Computed values

monoclinic HfO2 (P21/c), In-In pair (InHf–InHf), charge -1, spin 1/2, about C1 symmetry, nucleus: O with 3 Hf at 2.04 to 2.15 Å, 2.74 Å from the atom with the most spin by r2SCAN on HSE06 geometries (remark: this charge is never the stable one) -> e²qQ/h for ¹⁷O -1.32 MHz, ∫(ρ↑ − ρ↓) dV over the atom's Voronoi cell 0.067 electrons